* α-cristobalite SiO2(101) with 4.9 single silanols per nm², band of the antisymmetric Hf-Cl stretch of Cl bonded to Hf (one mode per cell) at the reacting site before the step O-HfCl3* + MeOH → O-HfCl2(OMe)* + HCl (earlier: HfCl4 binds at O-H and loses Cl as HCl), 1.6 nm² cell: rev-vdW-DF2 (remark: such values missed their lab check in r2SCAN+rVV10; less sure, as it couples to atoms that were held) harmonic vibrational wavenumber ν̃ 347 cm-1